short-circuited TaC(111)/Hf0.5Zr0.5O2(001)/TaC(111) capacitor with a polar Pca2_1 film and Ta-terminated electrodes, 8 cation planes thick, ordered alloy, rock-salt TaC strained to fit the film, abrupt single-domain model, polarization counted from cubic fluorite, polarized from bottom to top, with one O moved from the film's outermost layer into the electrode at the top interface, one per 79 Å², neutral cell, planes counted from the interface that the polarization points away from by r²SCAN+rVV10 (remark: not checked against measurements; an electrode reconstructed; the defect may be spread over several sites) -> defect-induced band shift relative to the Fermi level in cation plane 7 -0.18 eV, defect-induced band shift relative to the Fermi level in cation plane 8 -0.07 eV
a shorted capacitor of wurtzite Al0.67Sc0.33N (0001) between Ir(111) electrodes, 8 cation planes thick, ordered alloy with zigzag chains of the rarer cation, fcc Ir strained to fit the film, abrupt single-domain model, polarized from bottom to top, with one N vacancy in the outermost layer at the bottom interface, one per 55 Å², neutral cell, planes counted from the interface that the polarization points away from by r²SCAN+rVV10 (remark: not checked against measurements) -> defect-induced band shift relative to the Fermi level in cation plane 7 -0.02 eV, defect-induced band shift relative to the Fermi level in cation plane 8 -0.01 eV